First-principles data

| crystal | space group | system | theory | calculated smallest valence-to-conduction band gap at the same k-point [eV] |
|---|---|---|---|---|
| rhombohedral InGa2AlO6 | R3, No. 146 | (0001) biaxial strain, ε = -1% | HSE06@PBE | 4.216 |